LaRuZn [P-62m] / MS2 / D(E) averaged from about 0.2 eV below to about 0.2 eV above EF: 0.575 states/eV per atom
Sc2SbTe [Pmmn], on the lattice of Sc2SbSe / PET-OMAD-S (machine-learned potential) / bulk modulus K: 101 GPa
Np [P4/nmm], +3.6% biaxial strain in the (001) plane, other dimensions held / PBEsol (remark: without LO-TO splitting) / ω_max(Γ): 125 1/cm
TiVGe2Si2 [F222] / PET-OMat-S (machine-learned potential) / minimum optical phonon frequency ω_min at the Γ point (imaginary modes negative): 120.3 1/cm
Ag2CaMg2N6Si2Sr [C2] / HSE06 / computed energy gap: 2.44 eV
C6H3Cl3 [C2/c], -2.4% biaxial strain in the (001) plane, other dimensions held / PBEsol+D3(BJ) / conduction-band effective mass: 4.45 m₀
β-MnO2 [P42/mnm], +1.5% biaxial strain in the (001) plane / PBEsol / net spin moment: 0.00 μB per atom
ZrCr2AlC2 [P63/mmc] / PBEsol / bulk modulus K: 163 GPa
GaNi3 [I4/mmm], +1.5% uniaxial strain along [110] / HSE06 / D(E) averaged from about 0.2 eV below to about 0.2 eV above EF: 0.453 states/eV per atom / mean Fermi velocity ⟨vF⟩: 4.713 10⁵ m/s / elastic strain energy: 0.789 meV atom⁻¹ / uniaxial stress (tension positive): 1.595 GPa
Al3As2GaP2 [C2] / r2SCAN / ΔE vs. Amm2 order: -0.037 meV atom⁻¹
C16H6Cl2N4 [P21/c], at 2 GPa / r2SCAN+D3(BJ) / conduction-band effective mass: 1.88 m₀
tetragonal calcium titanium trioxide perovskite / HSE06 / computed energy gap: 3.83 eV; vs lab value: CaTiO3 (Pnma): band gap = 3.5 eV (approximate value)